Simulation summary

* orthorhombic Cd$_{3}$O$_{2}$S in Cmcm: hybrid DFT (HSE06) energy of formation -0.9 eV/atom
* cubic Cs$_{2}$I$_{6}$SbTl in Fm-3m: DFT (r2SCAN) hole mass in the heaviest direction 0.14 mₑ, holes' distance to the next band at their edge 1.31 eV, mean mass of the heavier carrier 0.24 mₑ
* BaRhPd in Imma: DFT (r2SCAN) density 9.22 g/cm³, energy above competing phases 24 meV/atom, cohesive energy 4.24 eV/atom, states at Fermi level 0.54 per eV per atom
* monoclinic SiS$_{2}$ (silicon disulfide) in P2$_{1}$/c: r2SCAN+rVV10 density 2.23 g/cm³, energy above competing phases -460 meV/atom, cohesive energy 4.41 eV/atom; vs experimental value: SiS2 (Ibam): cohesive energy 4.21 eV per atom (heats of formation); SiS2 (orthorhombic, Ibam): density 2.02 g/cm³
* tetragonal AgGeMg in P4/nmm: phonons alone in r2SCAN, at 300 K mean free path of electrons at 300 K in r2SCAN 11.4 nm
* YP2O6F in I-42d: DFT (r2SCAN) static permittivity 6
* rhombohedral NaPSi in R3m: DFT (PBE) hole mass in the heaviest direction 1.87 mₑ, density-of-states mass of the holes 3.55 mₑ, holes' distance to the next band at their edge 2.34 eV, holes' least distance to the next band, among the states near their edge 1.59 eV, complexity factor of the holes 19.2
* rhombohedral BiC$_{2}$NaO$_{6}$ in R-3: HSE06, on the structure from r2SCAN, of the electrons alone, at long wavelengths refractive index in HSE06 1.788, birefringence in HSE06 0.332
* rhombohedral Fe$_{2}$ReW$_{2}$ in R-3m: DFT (r2SCAN) root-mean-square Fermi velocity 4.42 10⁵ m/s, excess of the majority spin's squared plasma frequency over the minority's -11.3 eV²
* orthorhombic BClSe in Pnma: r2SCAN+rVV10 energy of formation -0.6 eV/atom
* triclinic CN$_{5}$Na$_{3}$ in P-1: r2SCAN+rVV10 energy of formation -0.4 eV/atom
* tetragonal Co$_{4}$Fe$_{3}$H in I4/mmm: DFT (PBE) largest atomic moment 2.72 μB, magnetisation 2.06 T, size of the spin polarisation at Fermi level 59 %, lead of parallel spins over the best other order 78 meV per magnetic atom